Compound; Case; Functional; Remark; Energy of the transition state relative to the gas-phase reactant [eV]
decomposition of surface-bound N₂H₄ to surface-bound NH₂NH and H on Mo(110) with 4.5 coadsorbed N(CH₃)₂ per nm²; supercell area of 1.12 nm²; r2SCAN+rVV10//rev-vdW-DF2; "the same calculation in rev-vdW-DF2 missed its lab check on clean surfaces' barriers; the layer rearranges into a higher form than its reference, and a lower one may exist; any barrier to entering the layer is left out"; -0.34
H transfer from adsorbed CH₃CH(CH₃)OH to the surface, leaving adsorbed CH₃CH(CH₂)OH, on Ru(0001) already bearing 1.9 MeCp ligands per square nanometer; supercell area of 1.59 nm²; r2SCAN+rVV10//rev-vdW-DF2; "the same calculation in rev-vdW-DF2 missed its lab check on clean surfaces' barriers; any barrier to entering the layer is left out"; -0.21